First-principles data

[HSE06 + spin-orbit coupling] In0.5Ga0.5P/In0.4375Ga0.5625P on In0.4375Ga0.5625P(001): electron barrier from In₀.₅Ga₀.₅P into In₀.₄₃₇₅Ga₀.₅₆₂₅P = 0.0199 eV, hole barrier from In₀.₅Ga₀.₅P into In₀.₄₃₇₅Ga₀.₅₆₂₅P = 0.0213 eV, calculated band gap of In₀.₅Ga₀.₅P = 1.95 eV, calculated band gap of In₀.₄₃₇₅Ga₀.₅₆₂₅P = 1.99 eV
[HSE06 + spin-orbit coupling] interface of Ge₀.₅₆₂₅Si₀.₄₃₇₅ with Ge on a (001) Ge substrate: electron barrier from Ge0.5625Si0.4375 into Ge = 0.274 eV, hole barrier from Ge0.5625Si0.4375 into Ge = -0.258 eV, calculated band gap of Ge0.5625Si0.4375 = 0.699 eV, calculated band gap of Ge = 0.716 eV
[HSE06 + spin-orbit coupling] interface of Ga₀.₅In₀.₅Sb with In₀.₀₆₂₅Al₀.₆₂₅Ga₀.₃₁₂₅Sb on a (001) In₀.₂₅Al₀.₇₅Sb substrate: electron barrier from Ga0.5In0.5Sb into In0.0625Al0.625Ga0.3125Sb = 0.645 eV, hole barrier from Ga0.5In0.5Sb into In0.0625Al0.625Ga0.3125Sb = 0.276 eV, calculated band gap of Ga0.5In0.5Sb = 0.271 eV, calculated band gap of In₀.₀₆₂₅Al₀.₆₂₅Ga₀.₃₁₂₅Sb = 1.19 eV
[HSE06 + spin-orbit coupling] interface of Ga₀.₁₂₅Al₀.₈₇₅P with Al₀.₆₈₇₅Ga₀.₃₁₂₅As₀.₂₅P₀.₇₅ on a (001) AlP substrate: electron barrier from Ga0.125Al0.875P into Al0.6875Ga0.3125As0.25P0.75 = 0.129 eV, hole barrier from Ga0.125Al0.875P into Al0.6875Ga0.3125As0.25P0.75 = -0.341 eV, calculated band gap of Ga0.125Al0.875P = 2.24 eV, calculated band gap of Al₀.₆₈₇₅Ga₀.₃₁₂₅As₀.₂₅P₀.₇₅ = 2.03 eV
[HSE06 + spin-orbit coupling] MgS0.9375Se0.0625/Zn0.9375Mg0.0625S0.75Te0.25 on GaAs(001): electron barrier from MgS₀.₉₃₇₅Se₀.₀₆₂₅ into Zn₀.₉₃₇₅Mg₀.₀₆₂₅S₀.₇₅Te₀.₂₅ = -0.465 eV, hole barrier from MgS₀.₉₃₇₅Se₀.₀₆₂₅ into Zn₀.₉₃₇₅Mg₀.₀₆₂₅S₀.₇₅Te₀.₂₅ = -1.63 eV, calculated band gap of MgS₀.₉₃₇₅Se₀.₀₆₂₅ = 4.35 eV, calculated band gap of Zn₀.₉₃₇₅Mg₀.₀₆₂₅S₀.₇₅Te₀.₂₅ = 2.25 eV
[HSE06 + spin-orbit coupling] In0.3125Ga0.6875As/Al0.5Ga0.5As0.625Sb0.375 on GaAs(001): electron barrier from In₀.₃₁₂₅Ga₀.₆₈₇₅As into Al₀.₅Ga₀.₅As₀.₆₂₅Sb₀.₃₇₅ = 0.581 eV, hole barrier from In₀.₃₁₂₅Ga₀.₆₈₇₅As into Al₀.₅Ga₀.₅As₀.₆₂₅Sb₀.₃₇₅ = -0.184 eV, calculated band gap of In₀.₃₁₂₅Ga₀.₆₈₇₅As = 0.878 eV, calculated band gap of Al₀.₅Ga₀.₅As₀.₆₂₅Sb₀.₃₇₅ = 1.28 eV
[HSE06 + spin-orbit coupling] interface of Ge₀.₆₈₇₅Si₀.₃₁₂₅ with Sn₀.₀₆₂₅Ge₀.₉₃₇₅ on a (001) Ge substrate: electron barrier from Ge0.6875Si0.3125 into Sn0.0625Ge0.9375 = 0.109 eV, hole barrier from Ge0.6875Si0.3125 into Sn0.0625Ge0.9375 = -0.317 eV, calculated band gap of Ge0.6875Si0.3125 = 0.753 eV, calculated band gap of Sn0.0625Ge0.9375 = 0.546 eV
[HSE06 + spin-orbit coupling] interface of Ge with Si on a (110) Si₀.₅₆₂₅Ge₀.₄₃₇₅ substrate: electron barrier from Ge into Si = -0.379 eV, hole barrier from Ge into Si = 0.854 eV, calculated band gap of Ge = 0.520 eV, calculated band gap of Si = 0.995 eV; vs experiment: the interface of Si with Ge: conduction band offset 0.26 eV (in size, capacitance-voltage), valence band offset 0.39 eV (Ge's edge is the higher, (001) face, Ge deposited by CVD on (001) Si, probably not pseudomorphic, reverse-bias capacitance)
[HSE06 + spin-orbit coupling] interface of In₀.₁₈₇₅Al₀.₆₈₇₅Ga₀.₁₂₅As with Ga₀.₆₂₅In₀.₃₇₅As on a (001) InP substrate: electron barrier from In0.1875Al0.6875Ga0.125As into Ga0.625In0.375As = -0.776 eV, hole barrier from In0.1875Al0.6875Ga0.125As into Ga0.625In0.375As = -0.325 eV, calculated band gap of In₀.₁₈₇₅Al₀.₆₈₇₅Ga₀.₁₂₅As = 1.70 eV, calculated band gap of Ga0.625In0.375As = 0.602 eV
[HSE06 + spin-orbit coupling] MgS/MgS0.875Te0.125 on MgS(001): electron barrier from MgS into MgS₀.₈₇₅Te₀.₁₂₅ = -0.0732 eV, hole barrier from MgS into MgS₀.₈₇₅Te₀.₁₂₅ = -1.07 eV, calculated band gap of MgS = 4.54 eV, calculated band gap of MgS₀.₈₇₅Te₀.₁₂₅ = 3.40 eV
[HSE06 + spin-orbit coupling] interface of Ga₀.₆₈₇₅In₀.₃₁₂₅As with Ga₀.₈₁₂₅Al₀.₁₈₇₅As on a (001) GaAs substrate: electron barrier from Ga0.6875In0.3125As into Ga0.8125Al0.1875As = 0.414 eV, hole barrier from Ga0.6875In0.3125As into Ga0.8125Al0.1875As = 0.242 eV, calculated band gap of Ga0.6875In0.3125As = 0.878 eV, calculated band gap of Ga0.8125Al0.1875As = 1.53 eV
[HSE06 + spin-orbit coupling] interface of AlSb with GaSb on a (001) InAs substrate: electron barrier from AlSb into GaSb = -0.363 eV, hole barrier from AlSb into GaSb = -0.446 eV, calculated band gap of AlSb = 1.42 eV, calculated band gap of GaSb = 0.610 eV; vs experiment: the interface of GaSb with AlSb: conduction band offset 0.51 eV (in size, (100) face, AlSb on GaSb(100), photoemission), valence band offset 0.4 eV (in size)
[HSE06 + spin-orbit coupling] interface of GaN with In₀.₁₈₇₅Al₀.₅Ga₀.₃₁₂₅N on a (0001) GaN substrate: electron barrier from GaN into In₀.₁₈₇₅Al₀.₅Ga₀.₃₁₂₅N = 0.0207 eV, calculated band gap of GaN = 3.22 eV, calculated band gap of In₀.₁₈₇₅Al₀.₅Ga₀.₃₁₂₅N = 3.37 eV
[HSE06 + spin-orbit coupling] interface of GaAs with Al₀.₅Ga₀.₅As₀.₁₈₇₅P₀.₈₁₂₅ on a (001) GaAs substrate: electron barrier from GaAs into Al₀.₅Ga₀.₅As₀.₁₈₇₅P₀.₈₁₂₅ = -0.0390 eV, hole barrier from GaAs into Al₀.₅Ga₀.₅As₀.₁₈₇₅P₀.₈₁₂₅ = 0.531 eV, calculated band gap of GaAs = 1.30 eV, calculated band gap of Al₀.₅Ga₀.₅As₀.₁₈₇₅P₀.₈₁₂₅ = 1.80 eV
[a dielectric-dependent hybrid + spin-orbit coupling] interface of BaTi₀.₅Zr₀.₅O₃ with BaZrO₃ on a (001) La₀.₅Bi₀.₅LuO₃ substrate (remark: this method failed a lab check: barrier for electrons): electron barrier from BaTi0.5Zr0.5O3 into BaZrO3 = 0.881 eV
[HSE06 + spin-orbit coupling] Al0.5Ga0.5As/GaAs0.75P0.25 on GaAs(001): electron barrier from Al₀.₅Ga₀.₅As into GaAs₀.₇₅P₀.₂₅ = -0.227 eV, hole barrier from Al₀.₅Ga₀.₅As into GaAs₀.₇₅P₀.₂₅ = -0.222 eV, calculated band gap of Al₀.₅Ga₀.₅As = 1.96 eV, calculated band gap of GaAs₀.₇₅P₀.₂₅ = 1.51 eV